First-principles data

When the TaSi2(10-12) slab with one Mo atom substituted at the Ta site 0.8 Å below its Si-terminated surface is calculated with rev-vdW-DF2, the height h of Mo above the top atoms of the bare surface is -0.89 angstrom, the off-site relaxation distance of molybdenum is 0.11 angstrom, the nearest Mo–Si separation is 2.49 angstrom, the Bader net atomic charge Q(Mo) is 0.18 e and the maximum atomic displacement d_max in the host is 0.11 angstrom. We ran LAK on r2SCAN geometries on N-doped 3C-SiC (F-43m, 4.5×10²⁰ cm⁻³, 0.926% of C sites substituted) (periodic array of neutral dopants, at the undoped r2SCAN lattice, no spin-orbit coupling) (remark: not checked against measurements) and found that its ratio of free-electron concentration to dopant concentration is 1.